compound & symmetry & case & theory & density of electronic states g(E) within roughly 0.4 eV on either side of the Fermi level [states/eV per atom] \\
\hline
Si₃CGe₂ & P3m1 & neutral interstitial fluorine, 24 atoms/cell & PBEsol & 0.194 \\
LaBC & I4mm & neutral vacant carbon site, 24 atoms/cell & optB88-vdW & 0.390 \\
HfZrTiN3 & P3m1 & Sc substituting for Zr, 25% Sc & PBEsol & 0.331 \\
fcc Au & - & - & LDA (VWN) & 0.280 \\
ZrPtSi₂ & Pmma & - & LDA & 0.521 \\
Ta3Ga & Pm-3n & - & LDA & 1.209 \\
BiSb₃Te₆ & Cm & neutral antimony self-interstitial, 30 atoms/cell & r²SCAN & 0.243 \\
Sn2CGe & R3m & - & PBEsol & 0.211 \\